Calculated properties

r²SCAN run on BaSrCuGe₃ (Fmmm) finished: magnitude of CQ(Sr) = 4.12 MHz, highest zero-field quadrupole resonance frequency of the Sr nuclei = 0.686 MHz, Cu-site Vzz = 5.24 ×10²¹ V/m², ηQ(Cu) = 0.00, magnitude of CQ(Cu) = 27.9 MHz, highest zero-field quadrupole resonance frequency of the Cu nuclei = 13.9 MHz
r²SCAN run on Ca₂IrPtZn (Imm2) finished: magnitude of CQ(Zn) = 29.6 MHz, highest zero-field quadrupole resonance frequency of the Zn nuclei = 8.39 MHz
r2SCAN+rVV10 run on BaCuMgTe3 (Cmcm) finished: magnitude of CQ(Cu) = 4.83 MHz, highest zero-field quadrupole resonance frequency of the Cu nuclei = 2.42 MHz, Mg-site Vzz = 0.26 ×10²¹ V/m², ηQ(Mg) = 0.54, magnitude of CQ(Mg) = 1.23 MHz, highest zero-field quadrupole resonance frequency of the Mg nuclei = 0.350 MHz
r2SCAN+U+rVV10 run on CsZn₂CrI₈ (R-3) finished: magnitude of CQ(Zn) = 8.44 MHz, highest zero-field quadrupole resonance frequency of the Zn nuclei = 2.53 MHz, Cr-site Vzz = -0.155 ×10²¹ V/m², ηQ(Cr) = 0.00, magnitude of CQ(Cr) = 0.560 MHz, highest zero-field quadrupole resonance frequency of the Cr nuclei = 0.280 MHz
r2SCAN+U run on SrLaFeRuO₆ (Pc) finished: magnitude of CQ(Ru) = 137 MHz, highest zero-field quadrupole resonance frequency of the Ru nuclei = 40.9 MHz
r2SCAN+U run on Ca₂CoIrO₆ (P-1) finished: magnitude of CQ(Co) = 92.9 MHz, highest zero-field quadrupole resonance frequency of the Co nuclei = 19.7 MHz
r²SCAN run on Ca₂Rh₄CuSb₃ (P-4m2) finished: magnitude of CQ(Cu) = 2.54 MHz, highest zero-field quadrupole resonance frequency of the Cu nuclei = 1.27 MHz
r²SCAN run on BaNb₂O₃(PO₄)₂ (R-3c) finished: magnitude of CQ(Nb) = 17.1 MHz, highest zero-field quadrupole resonance frequency of the Nb nuclei = 2.85 MHz, P-site Vzz = -3.18 ×10²¹ V/m², ηQ(P) = 0.00
r2SCAN+U run on Cs₂Mn(SeO₄)₂·6H₂O (P2₁/c) finished: magnitude of CQ(Mn) = 19.2 MHz, highest zero-field quadrupole resonance frequency of the Mn nuclei = 5.47 MHz, Se-site Vzz = -1.41 ×10²¹ V/m², ηQ(Se) = 0.82
r²SCAN run on Ba2Cu2US5 (C2/m) finished: magnitude of CQ(Cu) = 11.7 MHz, highest zero-field quadrupole resonance frequency of the Cu nuclei = 6.09 MHz
r²SCAN run on CaPd₂PtB (P4mm) finished: magnitude of CQ(Pd) = 84.9 MHz, highest zero-field quadrupole resonance frequency of the Pd nuclei = 23.1 MHz, B-site Vzz = -1.00 ×10²¹ V/m², ηQ(B) = 0.00, magnitude of CQ(B) = 0.983 MHz, highest zero-field quadrupole resonance frequency of the B nuclei = 0.491 MHz
r²SCAN run on LaPd₂AsP (P4/nmm) finished: magnitude of CQ(As) = 87.0 MHz, highest zero-field quadrupole resonance frequency of the As nuclei = 43.5 MHz, P-site Vzz = 0.60 ×10²¹ V/m², ηQ(P) = 0.00